Calculated properties

Crystal & Symmetry & Case & Method & Remark & Result & experiment \\
\hline
TiTaWN$_{3}$ & Pm & - & WC & - & density of states within about 0.4 eV of the Fermi energy 0.211 states/eV per atom & - \\
Hf$_{2}$ZrMoN$_{4}$ & P$\bar{6}$m2 & P$\bar{6}$m2 ordering, 14% unlike pairs & TPSS & - & density of states within about 0.4 eV of the Fermi energy 0.421 states/eV per atom & - \\
WNbAl$_{10}$ & P312 & -3% uniaxial strain parallel to [0001] & vdW-DF & doubtful & density of states within about 0.4 eV of the Fermi energy 0.297 states/eV per atom & - \\
MoTaS3Se & P-6m2 & - & PBE+D3(BJ) & doubtful: the average over energy may be far from the value at the Fermi level itself, and can even change the other way & density of states within about 0.4 eV of the Fermi energy 0.337 states/eV per atom & - \\
PtPdAu$_{2}$ & P2/m & +1.5% uniaxial strain parallel to [100] & DFT (PBEsol) & doubtful: the average over energy may be far from the value at the Fermi level itself, and can even change the other way & density of states within about 0.4 eV of the Fermi energy 0.656 states/eV per atom & - \\
WMo2ReS8 & Pmm2 & +1.2% uniaxial strain along [010] & rev-vdW-DF2 & - & density of states within about 0.4 eV of the Fermi energy 0.237 states/eV per atom; strain energy per atom 0.226 meV/atom; longitudinal stress in uniaxial tension (+) or compression (−) 0.546 GPa & - \\
Si$_{3}$C$_{2}$Ge & P3m1 & at p = 6 GPa & DFT (PBE) & - & density of states within about 0.4 eV of the Fermi energy 0.183 states/eV per atom & - \\
Cu$_{2}$AsCl & P$\bar{6}$m2 & at p = 4 GPa & PBE+D3(BJ) & - & density of states within about 0.4 eV of the Fermi energy 0.269 states/eV per atom & - \\
MnCuP & Pnma & on the lattice of MnNiP & DFT-LDA & - & density of states within about 0.4 eV of the Fermi energy 0.590 states/eV per atom; spin polarisation in the vicinity of the Fermi level -29.98 %; maximum site-projected spin moment 0.958 Bohr magnetons & - \\
Mo$_{3}$O & P$\bar{3}$1c & at p = 3 GPa & DFT (PBEsol) & - & density of states within about 0.4 eV of the Fermi energy 0.796 states/eV per atom & - \\
Si$_{5}$C$_{7}$ & Amm2 & at p = 0.5 GPa & rev-vdW-DF2 & doubtful & density of states within about 0.4 eV of the Fermi energy 0.171 states/eV per atom & - \\
W$_{6}$ZnSiSe$_{6}$ & P$\bar{6}$ & +2.25% [0001] uniaxial strain, lateral dimensions fixed & DFT-LDA & - & density of states within about 0.4 eV of the Fermi energy 0.323 states/eV per atom & - \\
TaPI & P$\bar{6}$m2 & P$\bar{6}$m2 ordering, 30% unlike pairs & r2SCAN+rVV10 & - & density of states within about 0.4 eV of the Fermi energy 0.599 states/eV per atom & - \\
LaMnCuIr₂As₁₂ & P1̄ & - & DFT (PBE) & - & density of states within about 0.4 eV of the Fermi energy 0.455 states/eV per atom & - \\
Fe$_{3}$Ni$_{6}$GeSi$_{2}$ & P$\bar{3}$m1 & - & AM05 & - & density of states within about 0.4 eV of the Fermi energy 1.017 states/eV per atom; spin polarisation in the vicinity of the Fermi level -53.28 %; maximum site-projected spin moment 2.651 Bohr magnetons & - \\
dipalladium silicide & Pnnm & at p = 5 GPa & DFT (PBEsol) & - & density of states within about 0.4 eV of the Fermi energy 0.425 states/eV per atom & - \\
CoCu & P3m1 & - & DFT (PBE) & - & density of states within about 0.4 eV of the Fermi energy 0.692 states/eV per atom; spin polarisation in the vicinity of the Fermi level -50.70 %; maximum site-projected spin moment 1.647 Bohr magnetons; ΔE vs. P63/mmc order -81.50 meV/atom & - \\
CuCr2Se4 & Fd-3m & - & DFT (PBEsol) & - & density of states within about 0.4 eV of the Fermi energy 0.362 states/eV per atom; spin polarisation in the vicinity of the Fermi level 64.63 %; maximum site-projected spin moment 2.881 Bohr magnetons & ordered moment 2.3179 μB (spinel, for Cr, 298 K, B site) \\
TaTiN$_{2}$ & P$\bar{6}$ & - & DFT (PBE) & - & density of states within about 0.4 eV of the Fermi energy 0.352 states/eV per atom & - \\
W$_{2}$Sn$_{2}$S$_{5}$Te$_{3}$ & P3m1 & under biaxial strain of +1% in the (0001) plane & DFT-LDA & - & density of states within about 0.4 eV of the Fermi energy 0.248 states/eV per atom & - \\
NbTiGe$_{2}$ & Pmmm & - & r2SCAN+rVV10 & - & density of states within about 0.4 eV of the Fermi energy 0.529 states/eV per atom & - \\
HfTi$_{4}$S$_{3}$Se$_{7}$ & P3m1 & under biaxial strain of -2.4% in the (0001) plane & DFT (PBEsol) & - & density of states within about 0.4 eV of the Fermi energy 0.273 states/eV per atom & - \\
GaB$_{3}$N$_{2}$P$_{2}$ & Cm & under biaxial strain of -2% in the (001) plane & PBE+D3(BJ) & - & density of states within about 0.4 eV of the Fermi energy 0.092 states/eV per atom; strain energy per atom 9.162 meV/atom; direction-averaged in-plane stress σ$_{ip}$ (positive for tension) -6.903 GPa & - \\
Ta$_{2}$W$_{3}$Ge$_{2}$Si$_{8}$ & Fmm2 & (001) biaxial strain, ε$_{∥}$ = +3%, ε$_{⊥}$ = 0 & r2SCAN meta-GGA & - & density of states within about 0.4 eV of the Fermi energy 0.247 states/eV per atom; strain energy per atom 36.50 meV/atom; direction-averaged in-plane stress σ$_{ip}$ (positive for tension) 12.86 GPa & - \\